Calculated properties

compound  system  method  remark  axial ⁴⁷Ti hyperfine coupling b (A∥ = a + 2b) [MHz]
4H-SiC  Ti(Si)-S(C), 4H polytype, charge 0, spin 1, on the quasi-cubic site of C and the quasi-cubic site of Si, about C3v symmetry, nucleus: Ti with 4 C at 2.05 to 2.50 Å and 1 S at 2.31 Å, part of the defect and with the most spin  DD-PBE0 on HSE06 geometries  transition-metal guests' couplings missed their lab check; the orbital term is left out, and may be large  -4.36